Al1 Ga3 P4 (P4̄3m, #215), Fᵢ, an ordered alloy by r2SCAN -> Bader charge on F for defect charge state q = +1 -0.91 e, Bader charge on F for defect charge state q = -1 -0.92 e
interstitial F in a stack of monoclinic ZrO₂(010) between TiN(001) electrodes with 5.5 extra O per nm², 2.4 Å inside the electrode from interface 1, 9.2×10¹³ per cm² by LAK (remark: one site in one model; the defect moves or rebonds away from this site) -> atoms-in-molecules (AIM) net charge on the fluorine atom -0.87 e